Calculated properties

- c-boron nitride, boron-site magnesium next to a vacancy on the nitrogen sublattice, charge +1, spin 1/2, about C3v symmetry, nucleus: B with 4 N at 1.55 to 1.57 Å, 2.58 Å from the atom with the most spin, mean of 3 alike: DD-PBE0 on HSE06 geometries (remark: the sign means little, as η is near 1) ¹¹B nuclear quadrupole coupling eQV_zz/h -0.34 MHz